Calculated properties

β-BeO$_2$H$_2$(011)/tetragonal GeO$_2$(100) / r2SCAN+rVV10 with HSE06 band edges / band offset VBM(BeO$_2$H$_2$) − VBM(GeO$_2$): 0.34 eV / band offset CBM(BeO$_2$H$_2$) − CBM(GeO$_2$): 4.20 eV
tetragonal AlGaAs$_2$(112) [zincblende (110)]/cubic SrTe(100) / r2SCAN+rVV10 with HSE06 band edges / band offset VBM(AlGaAs$_2$) − VBM(SrTe): 0.24 eV / band offset CBM(AlGaAs$_2$) − CBM(SrTe): -0.21 eV
I-42d CuAlSe2(110) on Fd-3m Ge(110) / r2SCAN+rVV10 (remark: not checked against measurements) / band offset VBM(CuAlSe$_2$) − VBM(Ge): -0.81 eV / band offset CBM(CuAlSe$_2$) − CBM(Ge): 0.34 eV
Fm-3m LaP(100) on Pm-3m CsBr(100) / r2SCAN+rVV10 with HSE06 band edges / band offset VBM(LaP) − VBM(CsBr): 3.73 eV / band offset CBM(LaP) − CBM(CsBr): -1.76 eV
cubic ZnS(110)/tetragonal CuAlS$_2$(110), fit 3 / r2SCAN+rVV10 with HSE06 band edges (remark: this method missed its lab check) / band offset VBM(ZnS) − VBM(CuAlS$_2$): -0.72 eV / band offset CBM(ZnS) − CBM(CuAlS$_2$): -0.46 eV
α-Mg$_3$Sb$_2$(0001)/cubic C(111) / r2SCAN+rVV10 with HSE06 band edges / band offset VBM(Mg$_3$Sb$_2$) − VBM(C): 0.34 eV / band offset CBM(Mg$_3$Sb$_2$) − CBM(C): -4.45 eV
I-42d AgAlTe2(110) on I-42d CuInTe2(110) / r2SCAN+rVV10 with dielectric-dependent hybrid r2SCAN band edges (remark: not checked against measurements) / band offset VBM(AgAlTe$_2$) − VBM(CuInTe$_2$): -0.64 eV / band offset CBM(AgAlTe$_2$) − CBM(CuInTe$_2$): 0.87 eV
cubic AlAs(110)/tetragonal InGaP$_2$(100) [zincblende (110)], fit 3 / r2SCAN+rVV10 with HSE06 band edges (remark: this method missed its lab check) / band offset VBM(AlAs) − VBM(InGaP$_2$): -0.22 eV / band offset CBM(AlAs) − CBM(InGaP$_2$): -0.02 eV
tetragonal CuGaSe$_2$(103)/tetragonal AgGaS$_2$(103), fit 2 / r2SCAN+rVV10 with HSE06 band edges (remark: not checked against measurements) / band offset VBM(CuGaSe$_2$) − VBM(AgGaS$_2$): 0.78 eV / band offset CBM(CuGaSe$_2$) − CBM(AgGaS$_2$): -0.13 eV
C2/m Al2O3(100) on Cm InGa3N4(010) [wurtzite (11-20)] / r2SCAN+rVV10 with HSE06 band edges / band offset VBM(Al$_2$O$_3$) − VBM(InGa$_3$N$_4$): -1.47 eV / band offset CBM(Al$_2$O$_3$) − CBM(InGa$_3$N$_4$): 2.98 eV
zircon-type CaCrO$_4$(101)/cubic InP(100) / r2SCAN+rVV10 with HSE06 band edges / band offset VBM(CaCrO$_4$) − VBM(InP): -3.06 eV / band offset CBM(CaCrO$_4$) − CBM(InP): -0.88 eV
monoclinic LuTaO$_4$(010)/trigonal La$_2$O$_3$(0001) / r2SCAN+rVV10 with HSE06 band edges / band offset VBM(LuTaO$_4$) − VBM(La$_2$O$_3$): -1.60 eV / band offset CBM(LuTaO$_4$) − CBM(La$_2$O$_3$): -1.16 eV